DFT results

Task: estimate the HSE06 on r2SCAN geometries result for an O atom (bonded to 2 Ga and 2 Zn at 1.87 to 2.20 Å) in low-density amorphous structure of InGaZnO4 at 5.53 grams per cubic centimetre (pristine structure from quench run 2) (remark: such values missed their lab check; a learned potential made the glass; the sign means little, as η is near 1).
Answer: quadrupole coupling C_Q of ¹⁷O -2.94 MHz